{"formula": "cubic TiSrO3", "sg": "Pm-3m", "xc": "HSE06", "calculated electronic band gap [eV]": 3.34, "observed": "band gap = 3.2 eV (bulk)"}